DFT results

With r²SCAN, we obtain for tetragonal Pd1 V6 W1 in I4/mmm, #139 a calculated band gap of 0.00 eV.
Calculations on IrGa4Al in I4/mcm (-2.4% biaxial strain in the (001) plane) with HSE yield a calculated band gap of 0.00 eV.